According to rMS-RPBEl, Ru6Ta5Zr(001) surface (space group P2/m, monoclinic) (d_slab = 20.4 Å) (remark: doubtful: it includes the strain energy of another functional's geometry) has a surface formation energy of 2.31 J/m^2. According to hybrid DFT (HSE06), the (110) surface of Zr3Mn2Au (space group P4/mmm) (8.9 Å film) (remark: doubtful: it includes the strain energy of another functional's geometry) has a surface formation energy of 0.82 J/m^2. At the hybrid DFT (HSE06) level, La3GeS2(001) surface (space group Immm, orthorhombic) (d_slab = 18.8 Å) (remark: doubtful: it includes the strain energy of another functional's geometry) shows a surface formation energy of 0.81 J/m^2. According to DFT (r2SCAN), KCs2I3(11-20) surface (space group P-3m1, trigonal) (d_slab = 5.2 Å) has a surface formation energy of 0.15 J/m^2. At the PET-OMAD-S (machine-learned potential) level, Sn5MgTe6(010) surface (space group C2/m, monoclinic) (d_slab = 6.6 Å) shows a surface formation energy of 0.50 J/m^2. At the DFT (r2SCAN) level, Ga3CuSc2(11-20) surface (space group P3m1, trigonal) (d_slab = 8.4 Å) shows a surface formation energy of 1.60 J/m^2. According to r2SCAN+D3(BJ), AgKCsSb(110) surface (space group Ama2, orthorhombic) (d_slab = 12.8 Å) has a surface formation energy of 0.60 J/m^2. At the hybrid DFT (HSE06) level, the (001) surface of PtBiSb (space group P213) (13.2 Å film) (remark: doubtful: it includes the strain energy of another functional's geometry) shows a surface formation energy of 0.67 J/m^2. At the DFT (PBEsol) level, CuPtCo(100) surface (space group I4mm, tetragonal) (d_slab = 6.7 Å) shows a surface formation energy of 2.35 J/m^2. According to optPBE-vdW, the (10-10) surface of Sc4AgIn2Ga (space group R-3m) (7.0 Å film) (remark: doubtful: it includes the strain energy of another functional's geometry) has a surface formation energy of 1.23 J/m^2. At the mBEEF level, the (100) surface of Pt2Al (space group Pnma) (10.8 Å film) (remark: doubtful: it includes the strain energy of another functional's geometry) shows a surface formation energy of 1.98 J/m^2. According to DFT (r2SCAN), the (11-20) surface of LaNiSb (space group P63/mmc) (10.9 Å film) has a surface formation energy of 1.16 J/m^2. At the hybrid DFT (HSE06) level, Pd2CaGeSi(100) surface (space group I4mm, tetragonal) (d_slab = 8.4 Å) (remark: doubtful: it includes the strain energy of another functional's geometry) shows a surface formation energy of 1.12 J/m^2. According to MACE-MPA-0 (machine-learned potential), TaScO4(001) surface (space group P21, monoclinic) (d_slab = 15.4 Å) has a surface formation energy of 1.54 J/m^2. At the PET-OMAD-S (machine-learned potential) level, InAg2Au3(001) surface (space group P2/m, monoclinic) (d_slab = 12.8 Å) (remark: doubtful) shows a surface formation energy of 0.90 J/m^2. According to PET-MAD-S 1.6 (machine-learned potential), SnCuZr(11-20) surface (space group P-6m2, hexagonal) (d_slab = 6.6 Å) has a surface formation energy of 1.62 J/m^2. At the hybrid DFT (HSE06) level, the (100) surface of Y5CS5 (space group C2/m) (11.5 Å film) (remark: doubtful: it includes the strain energy of another functional's geometry) shows a surface formation energy of 1.33 J/m^2. According to DFT (PBEsol), CoRuTi2Si2(010) surface (space group Pmn21, orthorhombic) (d_slab = 12.2 Å) has a surface formation energy of 2.85 J/m^2. At the TM level, MoWNbTa(110) surface (space group P4mm, tetragonal) (d_slab = 6.8 Å) (remark: doubtful: it includes the strain energy of another functional's geometry) shows a surface formation energy of 3.32 J/m^2. At the WC level, Fe3Mn(110) surface (space group P4/mmm, tetragonal) (d_slab = 7.8 Å) (remark: doubtful: it includes the strain energy of another functional's geometry) shows a surface formation energy of 2.99 J/m^2. At the optB86b-vdW level, Mo3Ta4(100) surface (space group C2/m, monoclinic) (d_slab = 15.2 Å) (remark: doubtful: it includes the strain energy of another functional's geometry) shows a surface formation energy of 3.23 J/m^2. According to r2SCAN+SOC, GaBa5(110) surface (space group P4/mmm, tetragonal) (d_slab = 11.7 Å) (remark: doubtful: it includes the strain energy of another functional's geometry) has a surface formation energy of 0.35 J/m^2. At the DFT (r2SCAN) level, MoTi3C3(001) surface (space group Cmcm, orthorhombic) (d_slab = 4.3 Å) shows a surface formation energy of 1.86 J/m^2. At the hybrid DFT (HSE06) level, ScAsTe(100) surface (space group P4/nmm, tetragonal) (d_slab = 3.9 Å) (remark: doubtful: it includes the strain energy of another functional's geometry) shows a surface formation energy of 0.39 J/m^2. According to MACE-MPA-0 (machine-learned potential), Ru2ZrSi2(100) surface (space group I4/mmm, tetragonal) (d_slab = 8.1 Å) has a surface formation energy of 2.06 J/m^2. According to PET-OMat-S (machine-learned potential), the (001) surface of CoGe (space group Pnma) (9.1 Å film) has a surface formation energy of 1.56 J/m^2. At the DFT (PBEsol) level, AlTi2(10-10) surface (space group P-62m, hexagonal) (d_slab = 13.0 Å) shows a surface formation energy of 1.91 J/m^2. According to DFT (PBEsol), AgW6(10-10) surface (space group R-3, rhombohedral) (d_slab = 6.9 Å) has a surface formation energy of 2.84 J/m^2. According to PET-MAD-S 1.6 (machine-learned potential), the (110) surface of Zr2VN2 (space group C2/m) (8.2 Å film) has a surface formation energy of 2.60 J/m^2. At the DFT (r2SCAN) level, LuLi2KSb2(11-20) surface (space group P-3m1, trigonal) (d_slab = 4.6 Å) shows a surface formation energy of 0.54 J/m^2. According to hybrid DFT (HSE06), the (001) surface of CuSnSbSe3 (space group P21/m) (8.7 Å film) (remark: doubtful: it includes the strain energy of another functional's geometry) has a surface formation energy of 0.07 J/m^2. At the HISS level, CuBaSi(001) surface (space group P213, cubic) (d_slab = 13.1 Å) (remark: doubtful: it includes the strain energy of another functional's geometry) shows a surface formation energy of 0.73 J/m^2.